Simulation summary

HISS run on Ga dangling bond (backed by two As and one O) with Si in place of the Ga near the interface of Al2O3 on Ga-terminated GaAs(001), 0.7 Å into GaAs from interface 1 (cation-terminated top (001) face of GaAs, in contact with Al₂O₃) (remark: one site in one model; shallow levels aren't counted; the defect moves or rebonds away from this site) finished: charge state with minimum formation energy at the GaAs VBM = 2 e, stable charge state for the Fermi level at the GaAs conduction band minimum = 0.00 e